Relaxed structures from a DFT study of the reaction O-H* + (O)2Zr(NMe2)2* → (O)3Zr(NMe2)* + HNMe2 (later ligand exchange; following O-H* + Zr(NMe2)4 → O-Zr(NMe2)3* + HNMe2 and then O-H* + O-Zr(NMe2)3* → (O)2Zr(NMe2)2* + HNMe2; the grafted Zr is bonded to three O of the surface) on hydroxylated monoclinic HfO2(001), with 7.6 bridging OH per nm²

They can include metastable forms, forms that only their symmetry keeps from distorting, and reference structures, such as a clean host or a free molecule. Many lattices were held, and may come from another functional. Learned potentials proposed many of the starting structures, and made any amorphous part.

A slab (2 C, 19 H, 32 Hf, 1 N, 72 O and 1 Zr atoms), relaxed in r2SCAN+rVV10 with the first 36 atoms held:
127
Lattice="10.179 0 0 0 10.3684 0 0 0 27.5" pbc="T T F"
H 3.292 1.962 6
H 8.381 1.962 6.001
H 3.289 7.146 6
H 8.379 7.145 6
O 3.831 1.323 6.473
O 8.92 1.324 6.473
O 3.829 6.508 6.472
O 8.919 6.507 6.472
H 0.565 0.193 6.641
H 5.654 0.192 6.641
H 0.564 5.377 6.64
H 5.653 5.374 6.643
O 4.339 3.886 6.775
O 9.429 3.885 6.775
O 4.34 9.07 6.774
O 9.429 9.07 6.774
O 1.188 0.791 7.1
O 6.277 0.791 7.099
O 1.187 5.975 7.099
O 6.276 5.973 7.1
Hf 2.993 4.966 7.691
Hf 8.083 4.966 7.691
Hf 2.994 10.15 7.691
Hf 8.083 10.15 7.691
Hf 5.069 2.406 7.925
Hf 10.158 2.406 7.924
Hf 5.069 7.59 7.924
Hf 10.158 7.59 7.924
O 1.733 3.438 8.218
O 6.823 3.437 8.218
O 1.733 8.621 8.218
O 6.823 8.621 8.218
O 3.591 1.225 9.029
O 8.681 1.225 9.029
O 3.592 6.409 9.028
O 8.681 6.409 9.028
O 4.038 3.89 9.306
O 9.116 3.881 9.328
O 4.03 9.066 9.306
O 9.125 9.07 9.301
O 0.824 1.634 9.801
O 5.9 1.652 9.834
O 0.822 6.81 9.813
O 5.901 6.834 9.832
Hf 2.459 2.776 10.184
Hf 7.541 2.78 10.218
Hf 2.46 7.951 10.196
Hf 7.557 7.956 10.19
Hf 4.699 0.208 10.643
Hf 9.781 0.234 10.642
Hf 4.718 5.397 10.66
Hf 9.783 5.405 10.656
O 1.281 9.433 10.939
O 6.386 9.438 10.932
O 1.273 4.233 10.962
O 6.418 4.288 10.953
O 3.133 1.332 11.576
O 8.214 1.34 11.605
O 3.141 6.511 11.608
O 8.221 6.519 11.599
O 3.608 3.842 11.846
O 3.609 9.023 11.87
O 8.71 9.042 11.851
O 8.715 3.869 11.955
O 5.442 0.878 12.512
O 0.385 0.966 12.469
O 0.401 6.138 12.474
O 5.456 6.071 12.55
Hf 2.047 4.949 12.808
Hf 2.044 10.142 12.796
Hf 7.139 10.121 12.806
Hf 7.171 4.966 12.885
Hf 4.255 2.376 13.211
Hf 9.377 7.595 13.23
Hf 9.381 2.388 13.312
Hf 4.27 7.564 13.27
O 5.965 3.464 13.54
O 0.847 8.746 13.643
O 5.937 8.675 13.613
O 0.823 3.576 13.688
O 2.711 1.258 14.135
O 7.765 1.268 14.167
O 2.696 6.431 14.209
O 7.845 6.515 14.166
O 3.21 3.903 14.393
O 3.162 9.111 14.434
O 8.256 9.145 14.421
O 8.219 3.956 14.658
O 10.139 1.6 15.142
O 0.003 6.9 15.11
O 4.979 1.722 15.187
O 4.97 6.929 15.236
Hf 6.69 2.718 15.433
Hf 6.751 7.896 15.493
Hf 1.687 7.992 15.516
Hf 1.641 2.778 15.56
Hf 3.716 0.226 15.772
Hf 8.808 0.231 15.8
Hf 3.796 5.297 15.76
Hf 9.015 5.538 15.971
O 5.651 4.376 16.291
O 0.445 9.544 16.342
O 5.554 9.556 16.306
O 0.225 4.019 16.46
H 6.292 5.161 16.505
O 7.278 6.295 16.635
O 2.359 1.276 16.688
O 7.62 1.527 16.727
O 2.486 6.526 16.801
H 1.062 10.167 16.783
O 2.754 3.985 16.915
O 2.905 9.049 16.99
O 7.979 8.963 16.957
H 6.117 9.994 16.964
H 3.483 8.392 17.39
H 8.521 8.375 17.502
O 9.846 6.202 17.689
Zr 1.292 5.152 17.891
H 3.3 3.555 19.523
N 1.521 4.629 19.862
C 2.631 3.827 20.346
H 9.937 5.556 20.535
H 2.277 2.893 20.809
C 0.59 4.961 20.924
H 3.219 4.366 21.104
H 0.172 4.055 21.389
H 1.079 5.541 21.722
